DFT results

Within LDA on rescaled PBEsol geometries, the surface step with line direction [001] on the (110) plane of WSi₂ (C11b type, unreconstructed surface, single-layer step) (remark: the same calculation in r2SCAN+rVV10 missed its lab check) is found to have an E_step per unit length (extrapolated to L → ∞ from terrace widths L = 4.5–11.3 Å) of 138.1 meV/Å.